Simulation summary

When a C atom (in C11H24HfN3, which has no bond to the surface; bonded to H, 2 C and Hf; one of 5 alike) of reacted HfCp(NMe2)3 (turned into C11H24HfN3 (with H from the slab, with no bond to the surface)) on H-covered Ru(0001) (θ = 1 ML, fcc sites) (surface concentration Γ = 0.99 nm⁻²) is calculated with r2SCAN ΔSCF on r2SCAN+rVV10 geometries (remark: not checked against measurements; other products may be lower), the initial-state part of the C 1s shift (relative to C bonded to H, 2 C and Hf in gaseous HfCp(NMe2)3, after adding the adsorbate-free surface's work function) is 2.32 eV.